Calculated properties

When the gas-phase ligand exchange WH2Br3 + SiH4 → WH3Br2 + SiH3Br is calculated with transition-state theory with Eckart tunneling on ωB97M-V//ωB97X-D3(BJ) (remark: not checked against measurements; strong spin-orbit coupling is left out), the log10 k_HPL at 100 °C (k in cm³/molecule/s) is -23.1, the log10 k_HPL at 200 °C (k in cm³/molecule/s) is -21.1, the log10 k_HPL at 300 °C (k in cm³/molecule/s) is -19.9 and the log10 k_HPL at 400 °C (k in cm³/molecule/s) is -18.9.
We ran rev-vdW-DF2 on the reaction SiHCl3* → SiHCl2* + Cl* on Si-terminated IrSi(011) (axes b < a < c) precovered with 2.5 CH2CHCH2 per nm² (periodic surface cell of 1.57 square nanometres) (remark: the barrier may be too high, as the path starts above the reactants' lowest state; the layer rearranges into a higher form than its reference, and a lower one may exist; the saddle is mainly another motion than the bond's breaking; further bonds break past the saddle) and found that its Si-Cl bond length in the transition state (breaking bond) is 2.13 Å, its imaginary frequency of the transition state (magnitude, rigid slab) is 127 cm^-1, its q_Bader(ads) at the TS is -0.16 e and its ZPVE correction to the forward barrier height is -0.07 eV.
When In on Hf's site next to interstitial Cu in monoclinic HfO2 (P21/c) (charge +1, spin 1/2, about C1 symmetry, nucleus: Cu with 4 O at 1.90 to 1.93 Å, 1 In at 2.51 Å and 1 Hf at 2.58 Å, part of the defect and with the most spin) is calculated with r2SCAN on HSE06 geometries (remark: transition-metal guests' couplings missed their lab check; much of the isotropic part may be the PAW potential's error; the orbital term is left out, and may be large), the ⁶³Cu isotropic hyperfine constant is -344 MHz.
We ran HSE06 on an iron–boron defect pair (Fe_Ga–B_Ga) in wurtzite GaN (charge -1, spin 2, about C1 symmetry, nucleus: Fe with 4 N at 2.04 to 2.08 Å, part of the defect and with the most spin) (remark: transition-metal guests' couplings missed their lab check; the orbital term is left out, and may be large) and found that its ⁵⁷Fe hyperfine principal value of smallest magnitude is -6.73 MHz, its principal value of A(⁵⁷Fe) with the middle absolute value is -11.4 MHz, its principal ⁵⁷Fe hyperfine coupling constant of largest magnitude is -25.3 MHz and its core contribution to A_iso(⁵⁷Fe) is -29.6 MHz.
When the reaction of MoO2I2 with Si2Cl6 to form MoO2(SiCl3)I and SiCl3I in the gas phase is calculated with ωB97X-D3(BJ) (remark: a species has a lower, rearranged form), the 298 K reaction entropy at 1 bar is 15.9 J/(mol K) and the vibrational zero-point term in Δ_rH is -1.1 kJ/mol.
We ran RPBE on r2SCAN geometries on substitutional molybdenum on the osmium site in cubic OsAl (Pm-3m) (remark: not checked against measurements) and found that its solution energy of Mo relative to bulk Mo and bulk Os is 0.76 eV.
We ran HSE06 ΔSCF on r2SCAN geometries on a Ga atom (with a share of the trapped electrons; neighbours O at 1.89, 1.89 and 1.96 Å; nearest metal Ga at 2.66 Å; 1.53 Å from the defect) at an O vacancy (charge 0; the missing O was bonded to 3 Ga; nearest metals Ga at 1.5 Å, Ga at 1.6 Å, Ga at 2.4 Å, In at 3.4 Å and Ga at 3.4 Å) in amorphous ternary oxide containing indium and gallium in a mole ratio of 1 to 1 (remark: not checked against measurements; a learned potential made the glass) and found that its Ga 2p XPS binding energy shift vs. the mean over Ga atoms in the defect-free film is -0.42 eV.
We ran r2SCAN on HSE06 geometries on a hydrogen–tungsten defect pair (H_i–W_Hf) in ordered Hf0.5Zr0.5O2 (Pc) (polar orthorhombic phase, Hf and Zr in alternate (001) planes, charge -1, spin 1, about C1 symmetry, nucleus: O with 2 Zr at 2.01 to 2.14 Å, 1 W at 2.05 Å and 1 H at 2.30 Å, 2.05 Å from the atom with the most spin) and found that its Voronoi spin population of the atom is 0.101 electrons.